Al2NiRu in I4/mmm
functional: GGA-PBEsol
density of states within about 0.4 eV of the Fermi level: 0.363 states/eV per atom
energy relative to the Cmmm order: 23.75 meV/atom